DFT results

crystal & symmetry & method & formation energy from the elements [eV/atom] \\
\hline
RbCd17Zn17InSe36 & P1 & HSEsol & -0.77 \\
orthorhombic BaSr$_8$CaSi$_4$Se$_8$ & Pmn2$_1$, no. 31 & r2SCAN & -1.81 \\
hexagonal Sr$_5$V$_3$O$_{13}$ & P6$_3$/m, no. 176 & r2SCAN & -3.03 \\
hexagonal Os$_3$Zn$_2$B$_2$ & P6$_3$/mmc, no. 194 & r2SCAN & -0.09 \\